Crystal & Case & Method & Remark & Electronic reaction energy [eV] & Reaction free energy with each gas at 1 bar (200 °C) [eV] & Reaction free energy with each gas at 1 bar (300 °C) [eV] & Reaction free energy with each gas at 1 bar (400 °C) [eV] \\
\hline
MoOCl₃ + 3/2 CH₃OH → Mo + 3/2 HCHO + 1/2 O₂ + 3 HCl (Mo solid, all other species in the gas phase) & - & optB88-vdW//rev-vdW-DF2 & this method missed its lab check, putting depositions too far uphill & 4.81 & 3.02 & 2.73 & 2.43 \\
reaction Ru(PhEt)(chd)(g) + 11 O2(g) → Ru(s) + C6H6(g) + 8 CO2(g) + 6 H2O(g) & PhEt: ethylbenzene, chd: 1,3-cyclohexadiene & r2SCAN+rVV10//rev-vdW-DF2 & this method missed its lab check, putting depositions too far uphill & -45.45 & -47.17 & -47.58 & -47.98 \\